Calculated properties

At the DFT-r2SCAN level, lithium strontium arsenide (LiSrAs) (P6₃/mmc, No. 194) shows a density of 3.95 g/cm³, an energy above competing phases of -65 meV/atom and a cohesive energy of 3.29 eV/atom.